Computed values

crystal	system	method	remark	result
amorphous In-Ga oxide (In:Ga = 1:1)	Ga atom (neighbours O at 1.84, 1.85, 1.86 and 1.91 Å; nearest metal In at 2.92 Å; 3.78 Å from the defect) at an O vacancy holding one H (charge 0; as H on metal; the missing O was bonded to 1 In and 2 Ga; nearest metals Ga at 2.0 Å, Ga at 2.3 Å, In at 2.4 Å, In at 2.7 Å and In at 3.5 Å)	LAK on r²SCAN geometries	a learned potential made the glass; this form is never the stable one in HSE06	atomic s spin population ρs in the PAW sphere 0.004 electrons; p-electron spin moment of the atom within its PAW sphere 0.007 electrons; d-orbital spin population in the atom's PAW sphere 0.001 electrons
a-InZnO (In:Zn = 1:3)	O atom (neighbours Zn at 1.88 Å (which has 3 O), Zn at 1.92 Å (4 O), Zn at 1.98 Å (4 O); 3.53 Å from the defect) at an O vacancy holding one H (charge 0; as H on metal; the missing O was bonded to 1 In and 3 Zn; nearest metals Zn at 1.6 Å, In at 2.1 Å, Zn at 2.1 Å, Zn at 2.1 Å and Zn at 3.1 Å)	HSE06 on r²SCAN geometries	a learned potential made the glass; it may ionize in a larger cell; this form is never the stable one in HSE06	atomic s spin population ρs in the PAW sphere 0.004 electrons; p-electron spin moment of the atom within its PAW sphere 0.047 electrons
amorphous In-Zn oxide (In:Zn = 1:1)	In atom (neighbours O at 2.05, 2.13 and 2.21 Å; nearest metal Zn at 2.95 Å; 2.86 Å from the defect) with the most spin in its sphere at an O vacancy holding one H (charge 0; as H on metal; the missing O was bonded to 2 In and 1 Zn; nearest metals Zn at 1.9 Å, In at 2.1 Å, In at 2.9 Å, In at 3.2 Å and In at 3.4 Å)	HSE06 on r²SCAN geometries	a learned potential made the glass; it may ionize in a larger cell; this form is never the stable one in HSE06	atomic s spin population ρs in the PAW sphere 0.260 electrons; p-electron spin moment of the atom within its PAW sphere 0.095 electrons; d-orbital spin population in the atom's PAW sphere -0.004 electrons
a-GaZnO (Ga:Zn = 2:1)	Zn atom (neighbours O at 1.88, 1.93 and 1.94 Å; nearest metal Ga at 2.84 Å; 2.52 Å from the defect) at an O vacancy (charge +1; the missing O was bonded to 2 Ga and 1 Zn; nearest metals Ga at 1.9 Å, Zn at 2.5 Å, Zn at 2.9 Å, Ga at 3.2 Å and Ga at 3.5 Å)	r2SCAN	a learned potential made the glass; this form is never the stable one in HSE06	atomic s spin population ρs in the PAW sphere 0.006 electrons; p-electron spin moment of the atom within its PAW sphere 0.007 electrons; d-orbital spin population in the atom's PAW sphere 0.009 electrons
amorphous InGaZnO4 of low density (4.75 g/cm³)	Zn atom (neighbours O at 1.90, 1.94, 2.01 and 2.04 Å; nearest metal In at 3.08 Å; 3.99 Å from the defect) at an O vacancy holding one H (charge 0; as H on metal; the missing O was bonded to 3 In; nearest metals In at 2.3 Å, In at 2.3 Å, In at 3.0 Å, Zn at 3.2 Å and Ga at 3.2 Å)	HSE06 on r²SCAN geometries	a learned potential made the glass; this form is never the stable one in HSE06	atomic s spin population ρs in the PAW sphere 0.001 electrons; p-electron spin moment of the atom within its PAW sphere 0.001 electrons; d-orbital spin population in the atom's PAW sphere 0.002 electrons
a-InGaO (In:Ga = 1:2)	Ga atom (neighbours O at 1.81, 1.88 and 2.11 Å; H at 1.63 Å; nearest metal Ga at 2.63 Å; 1.62 Å from the defect) at an O vacancy holding one H (charge 0; as H on metal; the missing O was bonded to 3 Ga; nearest metals Ga at 1.6 Å, Ga at 1.9 Å, Ga at 2.3 Å, In at 3.3 Å and In at 3.7 Å)	r2SCAN	a learned potential made the glass; it may ionize in a larger cell; this form is never the stable one in HSE06	atomic s spin population ρs in the PAW sphere 0.013 electrons; p-electron spin moment of the atom within its PAW sphere 0.036 electrons; d-orbital spin population in the atom's PAW sphere 0.017 electrons
amorphous In-Ga-Zn oxide (In:Ga:Zn = 2:1:1)	In atom (neighbours O at 2.05, 2.16, 2.22 and 2.44 Å; nearest metal In at 3.11 Å; 1.83 Å from the defect) with the most spin in its sphere at an O vacancy with one H 2.4 Å away (charge 0; as H on metal; the missing O was bonded to 1 In and 2 Ga; the metals nearest to the vacant site are In at 1.8 Å, In at 2.4 Å, Ga at 2.6 Å, Zn at 3.0 Å and Ga at 3.5 Å)	r2SCAN	a learned potential made the glass; this form is never the stable one in HSE06	atomic s spin population ρs in the PAW sphere 0.176 electrons; p-electron spin moment of the atom within its PAW sphere 0.101 electrons; d-orbital spin population in the atom's PAW sphere -0.002 electrons
amorphous In-Ga-Zn oxide (In:Ga:Zn = 1:3:6)	In atom (neighbours O at 2.06, 2.14, 2.16, 2.18 and 2.25 Å; nearest metal Zn at 3.04 Å; 5.19 Å from the defect) at an O vacancy with one H 4.0 Å away (charge 0; as H on metal; the missing O was bonded to 1 Ga and 3 Zn; the metals nearest to the vacant site are Zn at 1.6 Å, Zn at 1.7 Å, Zn at 1.8 Å, Zn at 3.5 Å and Zn at 3.5 Å)	HSE06 on r²SCAN geometries	a learned potential made the glass; this form is never the stable one in HSE06	atomic s spin population ρs in the PAW sphere 0.001 electrons; p-electron spin moment of the atom within its PAW sphere 0.001 electrons; d-orbital spin population in the atom's PAW sphere 0.001 electrons